Calculated properties

InAl4P5 [Imm2] by r2SCAN -> maximum first-shell bond length around aluminum 2.390 angstrom
Ti5Al2 [C2/m], at 6 GPa by r2SCAN -> maximum first-shell bond length around aluminum 2.921 angstrom, volume change -4.564 %